First-principles data

| Compound | Symmetry | Theory | Remark | Result |
|---|---|---|---|---|
| In4N2PAs | Pmm2 | HSE | doubtful: it includes the strain energy of another functional's geometry | formation energy 0.07 eV per atom |
| ordered Cs0.75Rb0.25Te | Pm | GGA-PBEsol | - | longitudinal speed of sound in a polycrystal 2.259 km/s; transverse speed of sound in a polycrystal 1.318 km/s; elastic Debye temperature 125.7 K |
| MgSe2 | Pnnm | PET-OMat-S (machine-learned potential) | - | volume 23.7 Å³ per atom |
| Be2Cd3S3Te2 | R3m | r²SCAN | - | volume 24.4 Å³ per atom |